DFT results

According to an optimally tuned hybrid (PBE-based, with a spin-orbit correction), BaSrTiO4 (Pnma) has a theoretical difference between the minimum direct gap and the fundamental gap with the optimally tuned hybrid functional of 0.11 eV. According to an optimally tuned hybrid (PBE-based), tricalcium orthophosphate (R-3m) has a theoretical difference between the minimum direct gap and the fundamental gap with the optimally tuned hybrid functional of 0.00 eV, a tuned fraction of short-range exact exchange of 34.1 % and a quadratic spread of the Wannier function used to tune the functional of 2.11 Å². At the an optimally tuned hybrid (PBE-based, with a spin-orbit correction) level, Ga2InO3N (R3m) shows a theoretical difference between the minimum direct gap and the fundamental gap with the optimally tuned hybrid functional of 0.00 eV. According to an optimally tuned hybrid (PBE-based, with a spin-orbit correction), Li2SiTeSe2 (Cmc21) has a theoretical difference between the minimum direct gap and the fundamental gap with the optimally tuned hybrid functional of 0.25 eV.